First-principles data

At the r2SCAN+rVV10 level, a (011) slab of C8H12Cu2O8P2 [P2_1/c, #14] (terminated by H (out of HO) over H (out of CH2O3), O, a half layer of H, 3 H, Cu, H, CHO3 (out of CH2O3), O (out of HO) and CuC, from the bulk band edges) shows an ionization energy of 5.47 eV.